free-standing (010) slab of polar orthorhombic (Pca21) Hf0.5Zr0.5O2 with 7 cation layers, polar axis along c, alternating Hf and Zr planes, clean surfaces by PBEsol on r2SCAN+rVV10 geometries (remark: not checked against measurements) => surface energy σ (mean of both faces) 1.9 J m⁻², energy above the bulk monoclinic (P21/c) polymorph 496.7 meV per cation, absolute vacuum-level difference between the two surfaces 0.19 eV
free-standing (001) slab of antipolar orthorhombic (Pbca) ZrO2 with 6 cation layers, Miller indices referred to a 10.1 × 5.3 × 5.1 Å cell, clean surface by r2SCAN on r2SCAN+rVV10 geometries (remark: not checked against measurements; it may have no barrier to the lower form; only metastable) => surface energy σ (mean of both faces) 1.8 J m⁻², energy above the bulk monoclinic (P21/c) polymorph 530.7 meV per cation, absolute vacuum-level difference between the two surfaces 0.00 eV